An In atom (neighbours O at 2.09, 2.12, 2.17, 2.19, 2.35 and 2.46 Å; nearest metal Zn at 2.97 Å; 3.96 Å from the defect) at interstitial H (charge +1; as a hydroxyl; nearest metals Zn at 2.4 Å, Ga at 2.5 Å, Zn at 2.7 Å, Zn at 2.7 Å and Zn at 2.7 Å) in a-In–Ga–Zn–O with cation ratio In:Ga:Zn = 1:1:4 was studied in r2SCAN (remark: such values missed their lab check, which had only other elements; a learned potential made the glass; includes a lasting rearrangement of the glass), where its C_Q(¹¹⁵In) equals 282 MHz and its asymmetry parameter of the nuclear quadrupole interaction equals 0.47.